## La3RhZn3Ge2 [P-62m]
PET-MAD-S 1.6 (machine-learned potential) results
shear modulus (Hill average): 37.74 GPa
Young's modulus (Hill average): 95.28 GPa
elastic constant C11: 92.83 GPa
elastic constant C12: 39.23 GPa
elastic constant C13: 54.25 GPa
elastic constant C33: 139.8 GPa

## Ca3Mg4Sc(110) [P4/mmm], d_slab = 8.0 Å
HSE06 results
density of states within about 0.2 eV of the Fermi level: 0.842 states/eV per atom

## Tl4PbTe3 [I4/mcm], Br-for-Te substitution (8-fold site), sublattice concentration 1/12
r2SCAN results
lattice constant a: 8.896 Å
lattice constant c: 13.45 Å
mean distance from the doped site to its 8 nearest neighbours: 3.468 Å
change in volume per atom: -0.360 %

## CaTaAs2 [R-3m], Sr substituting for Ca, 1 in 7
r2SCAN results
lattice constant a: 3.797 Å
lattice constant c: 20.53 Å
mean distance from the doped site to its 6 nearest neighbours: 2.984 Å
change in volume per atom: 1.244 %

## TlSnCl3 [P-1], In-for-Sn substitution, sublattice concentration 1/6
r²SCAN+rVV10 results
net spin moment of the cell: 0.999 μB
largest spin moment on one atom: 0.377 μB

## double perovskite Sr2InNbO6 [P21/c]
HSE06 results
energy of formation: -2.70 eV per atom

## Fe4Ni [R-3m]
PBEsol results
remark: doubtful
elastic constant C13: 63.88 GPa
elastic constant C33: 474.4 GPa
elastic constant C44: 119.9 GPa
largest spin moment on one atom: 1.493 μB
Poisson's ratio (Hill average): 0.219
longitudinal speed of sound in a polycrystal: 6.624 km/s

## NbV4Mn5 [P4/mmm]
vdW-DF3-opt2 results
density of states within about 0.2 eV of the Fermi level: 0.398 states/eV per atom

## MgCd2S2Te(11-20) [P3m1], d_slab = 4.2 Å
HSE06 results
surface energy: 0.25 J/m²

## Hf8Ni4As3P [Cm]
HISS results
computed band gap: 0.00 eV

## Mn3Fe9Co2Ni [Cm]
MACE-MPA-0 (machine-learned potential) results
bulk modulus: 87 GPa

## Hf6RuIn2 [P-62m], Zn-for-In substitution, sublattice concentration 1/6
PBEsol results
substitution energy: 0.39 eV

## Cd6SSe2Te3 [Pmm2], As-for-Se substitution, sublattice concentration 1/4
mBEEF results
remark: doubtful: it includes the strain energy of another functional's geometry
substitution energy: 1.91 eV

## Al2GaB3N6(10-10) [P31m], d_slab = 8.6 Å
LDA results
electron affinity: 2.61 eV

## Ca2AgO6I [R3], Pd substituting for Ag, 1 in 4
PBEsol results
lattice constant a: 5.731 Å
lattice constant c: 15.00 Å
mean distance from the doped site to its 3 nearest neighbours: 2.110 Å
change in volume per atom: -1.033 %

## Al4B3As7 [Imm2], Sn-for-B substitution (site 2 of 2), sublattice concentration 1/6
BEEF-vdW results
computed widest gap near the Fermi level: 0.729 eV
computed gap between filled and empty levels: 0.000 eV

## InGa3Al2P6 [Pmm2], Zn substituting for Al (site 1 of 2), 1 in 4
r2SCAN results
lattice constant a: 3.890 Å
lattice constant b: 3.891 Å
lattice constant c: 16.72 Å
mean distance from the doped site to its 4 nearest neighbours: 2.361 Å
change in volume per atom: -0.334 %

## CaInF6 [Fm-3m], (001) surface, 4.3 Å film
r2SCAN results
density of states within about 0.2 eV of the Fermi level: 2.568 states/eV per atom

## Pb4SnTe5 [I4/mmm]
r2SCAN results
volume: 34.4 Å³ per atom

## SrTa3O6 [R3m], W-for-Ta substitution, sublattice concentration 1/15
PBEsol results
substitution energy: 2.05 eV

## LaPt4Zn2Al [R-3m]
PBEsol results
volume: 17.1 Å³ per atom

## Ca2VO3 [Immm], neutral vanadium-on-Ca antisite, 36 atoms/cell
r²SCAN+D3(BJ) results
net spin moment of the cell: 3 μB
largest spin moment on one atom: 2.346 μB

## Mg14NiSn [Amm2], neutral Mg vacancy (site 2 of 7), 32-atom supercell, referenced to the pure elements
PBEsol results
defect formation energy: 0.81 eV

## Ag2GaAlTe4 [Fmm2]
r2SCAN results
volume: 30.7 Å³ per atom